Q: What does r2SCAN+U give for rhombohedral K4MnF6 [R-3c, rhombohedral]?
A: The electron density of states mass is 0.35 m_e, the effective density of conduction states at 300 K is 5.2e+18 per cm³, the distance to the next conduction band of its spin is 1.96 eV, the distance to the conduction bottom of the other spin is 0.22 eV, the hole mass is 34 m_e and the hole density of states mass is 18 m_e.

Q: What does r²SCAN give for PbMgNpO6 [P-31c]?
A: The electron density of states mass is 2.9 m_e, the effective density of conduction states at 300 K is 1.2e+20 per cm³, the distance to the next conduction band of its spin is 0.31 eV, the hole density of states mass is 28 m_e, the effective density of valence states at 300 K is 3.8e+21 per cm³ and the distance to the next valence band of its spin is 0.60 eV.

Task: estimate the r2SCAN+U result for orthorhombic HgNiF2 [Fdd2, orthorhombic].
Answer: electron density of states mass 3.8 m_e, effective density of conduction states at 300 K 1.9e+20 per cm³, distance to the next conduction band of its spin 0.44 eV, hole mass 0.39 m_e, hole density of states mass 0.40 m_e and effective density of valence states at 300 K 6.3e+18 per cm³

Task: estimate the r2SCAN+U result for VWO4 [P-1].
Answer: electron density of states mass 4.2 m_e, effective density of conduction states at 300 K 2.2e+20 per cm³, distance to the next conduction band of its spin 0.06 eV, hole mass 6.9 m_e, hole density of states mass 6.3 m_e and effective density of valence states at 300 K 4e+20 per cm³

Q: What does r2SCAN+U give for orthorhombic La2MnSbO7 [Imma, orthorhombic]?
A: The electron density of states mass is 0.64 m_e, the effective density of conduction states at 300 K is 1.3e+19 per cm³, the distance to the next conduction band of its spin is 1.59 eV, the distance to the conduction bottom of the other spin is 2.08 eV, the hole mass is 1.8 m_e and the hole density of states mass is 2.2 m_e.

Task: estimate the r²SCAN result for trigonal CaMg2RuH8 [P-3m1, trigonal].
Answer: electron density of states mass 1.5 m_e, effective density of conduction states at 300 K 4.4e+19 per cm³, distance to the next conduction band 1.21 eV, hole mass 1.1 m_e, hole density of states mass 2.8 m_e and effective density of valence states at 300 K 1.2e+20 per cm³

Q: What does r²SCAN give for rhombohedral BaSeF6 [R-3m, rhombohedral]?
A: The electron density of states mass is 3.3 m_e, the effective density of conduction states at 300 K is 1.5e+20 per cm³, the distance to the next conduction band is 0.66 eV, the hole mass is 4.1 m_e, the hole density of states mass is 13 m_e and the effective density of valence states at 300 K is 1.2e+21 per cm³.

Task: estimate the r2SCAN+rVV10 result for orthorhombic C5H9N2O8Tb [C2221, orthorhombic].
Answer: electron density of states mass 9.0 m_e, effective density of conduction states at 300 K 6.8e+20 per cm³, distance to the next conduction band 0.01 eV, hole mass 6.8 m_e, hole density of states mass 7.0 m_e and effective density of valence states at 300 K 4.6e+20 per cm³

Task: estimate the r2SCAN+rVV10 result for tetragonal Cs2IF [P4/nmm, tetragonal].
Answer: electron density of states mass 0.41 m_e, effective density of conduction states at 300 K 6.5e+18 per cm³, distance to the next conduction band 0.18 eV, hole mass 4.3 m_e, hole density of states mass 9.6 m_e and effective density of valence states at 300 K 7.5e+20 per cm³

Task: estimate the r2SCAN+rVV10 result for tetragonal Cs2RbHg2Br7 [I4/mmm, tetragonal].
Answer: electron density of states mass 0.37 m_e, effective density of conduction states at 300 K 5.6e+18 per cm³, distance to the next conduction band 1.72 eV, hole mass 0.96 m_e, hole density of states mass 3.0 m_e and effective density of valence states at 300 K 1.3e+20 per cm³

Task: estimate the r2SCAN+rVV10 result for C17H12F3NO2 [P-1].
Answer: electron density of states mass 6.3 m_e, effective density of conduction states at 300 K 4e+20 per cm³, distance to the next conduction band 0.00 eV, hole mass 5.8 m_e, hole density of states mass 7.6 m_e and effective density of valence states at 300 K 5.3e+20 per cm³

Task: estimate the r2SCAN+U result for monoclinic Sr3CoSb2O9 [C2/m, monoclinic].
Answer: electron density of states mass 0.42 m_e, effective density of conduction states at 300 K 6.7e+18 per cm³, distance to the next conduction band of its spin 1.34 eV, hole mass 10 m_e, hole density of states mass 8.5 m_e and effective density of valence states at 300 K 6.2e+20 per cm³

Q: What does r2SCAN+rVV10 give for monoclinic C16H19BrN2O2 [P21, monoclinic]?
A: The electron density of states mass is 8.8 m_e, the effective density of conduction states at 300 K is 6.5e+20 per cm³, the distance to the next conduction band is 0.00 eV, the hole mass is 12 m_e, the hole density of states mass is 7.0 m_e and the effective density of valence states at 300 K is 4.6e+20 per cm³.

Task: estimate the r²SCAN result for triclinic Cd2(PO4)(OH) [P-1, triclinic].
Answer: electron density of states mass 0.42 m_e, effective density of conduction states at 300 K 6.9e+18 per cm³, distance to the next conduction band 2.85 eV, hole mass 3.7 m_e, hole density of states mass 5.5 m_e and effective density of valence states at 300 K 3.3e+20 per cm³

Q: What does r2SCAN+rVV10 give for trigonal Cs2LiIrBr6 [P-3m1, trigonal]?
A: The electron density of states mass is 3.9 m_e, the effective density of conduction states at 300 K is 2e+20 per cm³, the distance to the next conduction band is 0.35 eV, the hole mass is 3.1 m_e, the hole density of states mass is 6.3 m_e and the effective density of valence states at 300 K is 4e+20 per cm³.

Task: estimate the r²SCAN result for TlHPO3 [P21/c].
Answer: electron density of states mass 1.8 m_e, effective density of conduction states at 300 K 6.3e+19 per cm³, distance to the next conduction band 0.19 eV, hole mass 1.9 m_e, hole density of states mass 3.0 m_e and effective density of valence states at 300 K 1.3e+20 per cm³

Task: estimate the r²SCAN result for rhombohedral TlAl(CO3)2 [R-3, rhombohedral].
Answer: electron density of states mass 3.1 m_e, effective density of conduction states at 300 K 1.4e+20 per cm³, distance to the next conduction band 1.36 eV, hole mass 2.1 m_e, hole density of states mass 6.2 m_e and effective density of valence states at 300 K 3.9e+20 per cm³

Task: estimate the r²SCAN result for monoclinic KZn4(BO3)3 [P2/c, monoclinic].
Answer: electron density of states mass 0.49 m_e, effective density of conduction states at 300 K 8.5e+18 per cm³, distance to the next conduction band 0.85 eV, hole mass 4.0 m_e, hole density of states mass 9.3 m_e and effective density of valence states at 300 K 7.2e+20 per cm³

Task: estimate the r²SCAN result for orthorhombic LaCuMg2Se4 [Cmcm, orthorhombic].
Answer: electron density of states mass 0.43 m_e, effective density of conduction states at 300 K 7e+18 per cm³, distance to the next conduction band 0.40 eV, hole mass 1.2 m_e, hole density of states mass 1.7 m_e and effective density of valence states at 300 K 5.6e+19 per cm³

Q: What does r2SCAN+rVV10 give for monoclinic C13H7F4N [P21, monoclinic]?
A: The electron density of states mass is 8.3 m_e, the effective density of conduction states at 300 K is 6e+20 per cm³, the distance to the next conduction band is 0.00 eV, the hole mass is 4.9 m_e, the hole density of states mass is 7.3 m_e and the effective density of valence states at 300 K is 5e+20 per cm³.

Q: What does r2SCAN+U give for Cr(SeO3)2 [P21/c]?
A: The electron density of states mass is 2.5 m_e, the effective density of conduction states at 300 K is 1e+20 per cm³, the distance to the next conduction band of its spin is 0.09 eV, the distance to the conduction bottom of the other spin is 1.78 eV, the hole mass is 4.3 m_e and the hole density of states mass is 5.1 m_e.

Task: estimate the r²SCAN result for double perovskite barium erbium niobate.
Answer: electron density of states mass 5.0 m_e, effective density of conduction states at 300 K 2.8e+20 per cm³, distance to the next conduction band 0.00 eV, hole mass 2.2 m_e, hole density of states mass 7.2 m_e and effective density of valence states at 300 K 4.8e+20 per cm³

Task: estimate the r²SCAN result for monoclinic RbKNaH3 [P21/m, monoclinic].
Answer: electron density of states mass 0.62 m_e, effective density of conduction states at 300 K 1.2e+19 per cm³, distance to the next conduction band 0.12 eV, hole mass 4.1 m_e, hole density of states mass 4.9 m_e and effective density of valence states at 300 K 2.7e+20 per cm³

Q: What does r2SCAN+rVV10 give for triclinic C10H11ClN2OS [P-1, triclinic]?
A: The electron density of states mass is 4.8 m_e, the effective density of conduction states at 300 K is 2.7e+20 per cm³, the distance to the next conduction band is 0.01 eV, the hole mass is 9.7 m_e, the hole density of states mass is 12 m_e and the effective density of valence states at 300 K is 9.8e+20 per cm³.